First-principles data

Formula & Space group & Case & Functional & Remark & Formation enthalpy [eV atom⁻¹] \\
\hline
tetragonal intermetallic TiCoIrAl & P4$_2$22 & - & DFT (r2SCAN) & - & -0.83 \\
tetragonal intermetallic CdTiGa$_2$ & P4/mmm & - & DFT (r2SCAN) & - & -0.25 \\
TaPtNi2 & P4/mmm & - & hybrid DFT (HSE06) & - & -0.37 \\
tetragonal Sr$_2$TeSe$_2$ & I4/mmm & - & DFT-LDA & - & -1.65 \\
IrPd3 & Pm-3m & - & hybrid DFT (HSE06) & - & 0.14 \\
tetragonal intermetallic CoAg$_6$Al & P4/mmm & - & DFT (r2SCAN) & doubtful: it includes the strain energy of another functional's geometry & 0.12 \\
CrRhPtPd & P4mm & - & DFT (PBEsol) & - & -0.16 \\
orthorhombic intermetallic Ag$_2$Cu$_4$Pt & Imm2 & - & SOGGA & - & 0.04 \\
TaIrGe & P-42m & - & hybrid DFT (HSE06) & - & -0.55 \\
tetragonal magnesium cobalt iridium boride MgCoIr$_2$B & P4/mmm & - & DFT (r2SCAN) & - & -0.21 \\
tetragonal Zn$_2$SnSiAs$_4$ & I$\bar{4}$ & - & hybrid DFT (HSE06) & doubtful: it includes the strain energy of another functional's geometry & -0.27 \\
BaAu2SiS3Se & P1 & - & DFT (r2SCAN) & - & -0.97 \\
monoclinic Hf$_4$Se$_5$S$_3$ & Pm & Pm atomic arrangement with 33% mixed pairs & optB86b-vdW & doubtful: it includes the strain energy of another functional's geometry & -1.49 \\
monoclinic magnesium bismuth oxide MgBi$_2$O$_4$ & C2/m & - & DFT (PBEsol) & - & -1.53 \\
trigonal sodium thorium antimonide Na$_2$ThSb$_2$ & P$\bar{3}$m1 & - & r2SCAN+SOC & - & -0.82 \\
tetragonal intermetallic IrNi$_6$Ag & P4/mmm & - & DFT (r2SCAN) & - & 0.12 \\